1. amorphous InGaZnO4 (cooled at 3 K/ps), Zn atom (neighbours O at 1.99, 2.01 and 2.01 Å; H at 1.65 Å; nearest metal Zn at 2.80 Å; 1.65 Å from the defect) at interstitial H (charge -1; as H on metal; nearest metals Zn at 1.7 Å, In at 2.0 Å, Ga at 2.4 Å, Zn at 3.0 Å and Ga at 3.1 Å): HSE06 on r2SCAN geometries (remark: such values missed their lab check; a learned potential made the glass; usually not the lowest form at this charge) quadrupole coupling C_Q of ⁶⁷Zn 8.8 MHz, field-gradient asymmetry η 0.53